1. AlAu$_{3}$Pd$_{3}$Ni (C2/c, No. 15): SG4 (remark: doubtful) density of states within about 0.4 eV of the Fermi level 0.564 states/eV per atom